At the HSE06 level, a (001) slab of CsF$_{2}$ (ca. 11 Å thick) (remark: doubtful: the average over energy may be far from the value at the Fermi level itself, and can even change the other way) shows a DOS within ~0.2 eV of E$_{F}$ of 0.890 states/eV per atom.
According to rev-vdW-DF2, Sc$_{5}$AsSe$_{4}$ (Immm) has a DOS within ~0.2 eV of E$_{F}$ of 0.521 states/eV per atom.
At the WC level, the (10-10) surface of hR24-WB3 (R-3m) (7.5 Å film) shows a DOS within ~0.2 eV of E$_{F}$ of 0.306 states/eV per atom.
According to r2SCAN+rVV10+SOC, the (101) surface of MgHf4Zr5 (P4/mmm) (9.3 Å film) has a DOS within ~0.2 eV of E$_{F}$ of 1.283 states/eV per atom.
According to PBEsol, TiTa$_{4}$Mo$_{5}$ (P4/mmm) has a DOS within ~0.2 eV of E$_{F}$ of 0.862 states/eV per atom, a Voigt–Reuss–Hill shear modulus of 63.84 GPa, an E$_{Hill}$ of 175.4 GPa, an elastic tensor component C$_{11}$ of 359.0 GPa, an elastic tensor component C$_{12}$ of 165.2 GPa and an elastic tensor component C$_{13}$ of 173.4 GPa.
At the PBEsol level, the (110) surface of Nb3W4Mo (P4mm) (4.5 Å film) shows a DOS within ~0.2 eV of E$_{F}$ of 1.308 states/eV per atom.
According to WC, the (11-20) surface of CaYCu2Ge2 (P-3m1) (8.4 Å film) has a DOS within ~0.2 eV of E$_{F}$ of 0.544 states/eV per atom.
At the r2SCAN+rVV10 level, the (110) surface of Hf5Ru4Co (P4/mmm) (9.1 Å film) shows a DOS within ~0.2 eV of E$_{F}$ of 0.512 states/eV per atom.
At the TM level, an ultrathin sheet of niobium disulfide (R3m) (1 layer thick) shows a DOS within ~0.2 eV of E$_{F}$ of 0.635 states/eV per atom.
According to r2SCAN, the (101) surface of Rh$_{5}$Zn (P4/mmm) (10.5 Å slab) has a DOS within ~0.2 eV of E$_{F}$ of 1.316 states/eV per atom.
According to r2SCAN, Hf$_{3}$Se (Cmcm) has a DOS within ~0.2 eV of E$_{F}$ of 0.574 states/eV per atom.
At the PBEsol level, AgSn4Sb5 (I4/mmm) shows a DOS within ~0.2 eV of E$_{F}$ of 0.527 states/eV per atom.
At the MS0 level, the (100) surface of disilicon carbide (I$\bar{4}$m2) (6.5 Å slab) shows a DOS within ~0.2 eV of E$_{F}$ of 0.127 states/eV per atom.
At the HSE06 level, the (100) surface of Lu$_{2}$Ni$_{2}$In (P4/mbm) (3.6 Å slab) shows a DOS within ~0.2 eV of E$_{F}$ of 0.524 states/eV per atom.
At the v2-sregTM level, CaMg$_{2}$Ir (Cmcm) shows a DOS within ~0.2 eV of E$_{F}$ of 0.430 states/eV per atom.
According to HISS, ScAl$_{2}$Si (I$\bar{4}$m2) has a DOS within ~0.2 eV of E$_{F}$ of 0.266 states/eV per atom and an average electron speed at the Fermi level of 8.064 10⁵ m/s.